Simulation summary

rhombohedral RbYS2 in #166 by PBE → CBM effective mass 0.54 m_0
tetragonal K4Mg4SbP3 in #107 by PBEsol → CBM effective mass 0.19 m_0
zinc-blende AlP, at 1 GPa by LDA → CBM effective mass 0.31 m_0
cubic BP by GFN1-xTB (tight binding) → CBM effective mass 0.52 m_0 [experimental value: electron mass = 0.67 m_e (zincblende, 300 K)]
zinc-blende CdTe in F-43m, +0.5% biaxial strain in the (001) plane by LDA → CBM effective mass 0.05 m_0 [experimental value: unstrained CdTe (F-43m): electron mass = 0.11 m_e (298 K)]
tetragonal Al2GaP2As in #119 by PBEsol (remark: doubtful) → CBM effective mass 0.33 m_0
ceria (CeO2) in Fm-3m, +0.75% biaxial strain in the (001) plane by LDA (remark: doubtful) → CBM effective mass 3.42 m_0
rock-salt BaS, biaxially strained by +1% in the (001) plane, cell otherwise fixed by r2SCAN+D3(BJ) (remark: doubtful) → CBM effective mass 0.43 m_0